1. wurtzite ZnO with Ge on 2.08% of the cation sites and compensating vacancies on 2.08% of the cation sites, stress-free, one quasi-random Zn46GeO48 cell, uniform polarization reversal through the layered hexagonal structure: r2SCAN+rVV10 average anion displacement relative to the cations 1.249 Å, effective anion charge averaged over the switching path -1.99 e
2. m-hafnium oxide, oxygen vacancy complexed with substitutional sulfur on the oxygen site, at O sites with 3 Hf neighbors (average 2.08 Å) and 3 Hf neighbors (average 2.08 Å), spin moment 1 μB in the +3 charge state and 0 μB in the +2 charge state, with the +3 charge state in a metastable structure: DFT-HSE06 (remark: it has rearranged away from the named sites; one charge is never the lowest (negative U); the host also self-traps holes; such energies were too low in their lab check) vertical excitation energy from the VBM to the defect level, initial charge state +3 1.98 eV
3. gas-phase abstraction Sc(Me-amd)3 + CH3 → Sc(CH3NC(CH3)NCH2)(Me-amd)2 + CH4, Me-amd: N,N'-dimethylacetamidinate: ωB97X-D3(BJ) Hirshfeld partial charge on the Sc atom of the first product 0.52 e, r_C–H (new bond in product 2) 1.10 Å, C-H Mayer BO (bond formed, product 2) 1.00, q_Hirshfeld(C) in product 2 -0.17 e
4. cation-codoped polar orthorhombic HfO₂ containing Y (6.25% of cation sites) and Nb (6.25% of cation sites), +2% biaxially strained (001) film, disorder represented by a single Hf₂₈Y₂Nb₂O₆₄ SQS, concerted polarization flip, polar and spacer layers exchanging roles: HSE06 on r2SCAN+rVV10 geometries calculated bandgap (at the transition state) 4.76 eV
5. amorphous In-Ga-Zn oxide (In:Ga:Zn = 1:4:1), Ga atom (bonded to 4 O; 3.13 Å from the defect) at an O vacancy holding one H (charge +1; as H on metal; the missing O was bonded to 2 Ga; nearest metals Ga at 1.8 Å, Ga at 2.4 Å, Zn at 2.7 Å, Ga at 2.9 Å and Zn at 3.0 Å): HSE06 on r2SCAN geometries (remark: such values missed their lab check; a learned potential made the glass) ⁷¹Ga quadrupolar coupling constant C_Q -23.8 MHz
6. one Zn atom on a free-standing trigonal-prismatic (1H) MoTe₂ monolayer missing one Te atom from its upper face: RPBE on r2SCAN+rVV10 geometries (remark: not checked against measurements; assumes that the spin changes freely) energy barrier for penetration through the sheet from above, measured from the landing site 2.74 eV, energy barrier for penetration through the sheet from below, measured from the landing site 1.88 eV
7. MoP (molybdenum phosphide) (P6̄m2), vacancy-mediated migration of potassium, Mo-site species + V_Mo pair, chemical-potential range cut off by elemental precipitation or spontaneous vacancies, stability against other compounds not imposed: optB86b-vdW on r2SCAN geometries (remark: the same calculation in r2SCAN missed its lab check; a structure wasn't relaxed in its final electronic state; an upper bound; diffusion in real samples may be far faster) diffusion activation energy at the equilibrium vacancy concentration under Mo-rich conditions 5.73 eV, diffusion activation energy at the equilibrium vacancy concentration under P-rich conditions 4.36 eV
8. the reaction CH3OH* → CH3* + OH* on Rh(111) precovered with 1.3 hfac per nm², 1.57 nm² cell, hfac: hexafluoroacetylacetonate: r2SCAN+rVV10//rev-vdW-DF2 (remark: not checked against measurements; the slab's lower magnetic state isn't used) energy change of the surface reaction, each species adsorbed on its own -0.15 eV
9. amorphous InGaZnO₄ cooled from the melt at 3 K/ps, O atom (of a hydroxyl; neighbours In at 2.14 Å (which has 5 O), In at 2.25 Å (5 O); H at 0.979 Å; 0.98 Å from the defect) at interstitial H (charge +1; as a hydroxyl; nearest metals In at 2.6 Å, In at 2.6 Å, In at 2.6 Å, Zn at 2.7 Å and Zn at 3.0 Å): LAK with a full core hole on r2SCAN geometries (remark: such values missed their lab check; a learned potential made the glass) O K-edge NEXAFS onset shift referenced to the same atom without the defect 1.64 eV, change in oxygen K-edge X-ray absorption centroid energy from that of the same atom without the defect 0.74 eV
10. Ga at an Ni site in a-Ni₅₀Zr₅₀, averaged over sites: RPBE on r2SCAN geometries (remark: not checked against measurements; a learned potential made the glass; only 2 sites gave a value) formation energy of the substitutional atom, bulk Ga and Ni references 0.11 eV
11. WSe2 (P63/mmc), 2H polytype, in tension along [0001], other stresses relaxed: rev-vdW-DF2 (remark: the same calculation in r2SCAN+rVV10 missed its lab check) ideal tensile strength σ_ideal at the first Cauchy stress maximum 1.53 GPa
12. Mo₃Si (trimolybdenum silicide) (Pm3̄n), vacancy-mediated migration of titanium, on the Mo sublattice, in a pair with one Mo vacancy: RPBE on r2SCAN geometries (remark: not checked against measurements; activation energies built on it missed their lab check) 3D migration barrier 2.95 eV, E_saddle,max (solute hops) − E_min (solute–vacancy pair) 2.79 eV
13. niobium nitride Nb₄N₃ (I4/mmm), Osᵢ diffusion: DFT-r2SCAN (remark: not checked against measurements) barrier to migration parallel to the (001) plane 2.97 eV, Em (3D), upper bound 3.36 eV, transition-state solution energy of Os, highest saddle, vs. elemental bulk Os 9.27 eV
14. amorphous In-Ga-Zn oxide (In:Ga:Zn = 3:1:1), O atom (bonded to 1 In and 2 Ga at 1.85 to 2.04 Å), defect-free, quenched sample 6: LAK on r2SCAN geometries (remark: such values missed their lab check; a learned potential made the glass) oxygen-17 quadrupolar coupling C_Q 4.70 MHz
15. ligand-exchange pathway from SiH(OCH₃)₃ + BH₃ to SiH₂(OCH₃)₂ + BH₂OCH₃ in the gas phase: CCSD(T)//ωB97X-D3(BJ) (remark: not checked against measurements) activation enthalpy ΔH‡ at 298 K for the singlet pathway from isolated reactants 0.6 kJ mol⁻¹
16. Cu₂O (cuprous oxide) (Pn3̄m), Sᵢ diffusion, path: the lowest for long-range travel, charge 0: DFT-r2SCAN (remark: a rival form or path lies close; the supercell may bias an open shell's anisotropy; an unconfirmed saddle; depends on the cell's size; not checked against measurements) strain derivative of the migration barrier for biaxial strain in the (001) plane (tensile positive), minimum over orientations -28 meV/%, strain derivative of the migration barrier for biaxial strain in the (001) plane (tensile positive), maximum over orientations 80 meV/%, lowest (signed) strain coefficient of the migration energy among orientations, under uniaxial tension along [110] -47 meV/%, largest (most positive) strain coefficient of the migration energy among orientations, under uniaxial tension along [110] 35 meV/%